PBEsol gives Li<sub>3</sub>Ag (P6<sub>3</sub>/mmc, #194) a unit-cell parameter a of 5.706 Å and a lattice constant c of 4.635 Å. r2SCAN gives Ti at the Mg position (Ti<sub>Mg</sub>) in LiMgPtSn (F-43m, #216) (substitution level 1/8) a unit-cell parameter a of 6.423 Å, an average distance from the impurity site to the 8 nearest atoms of 2.739 Å and a change in cell volume per atom of -0.450 %.